- YMg4Zr4 (I4/mmm), spin-orbit: if heavy: linear response in r2SCAN electron-phonon coupling λ 0.71
- Mo4TcSiB2 (Fmm2): linear response in r2SCAN electron-phonon coupling λ 0.94
- TaNb6Al (Pm-3): linear response in r2SCAN electron-phonon coupling λ 0.63
- TiNbC2 (R-3m): linear response in PBEsol electron-phonon coupling λ 0.51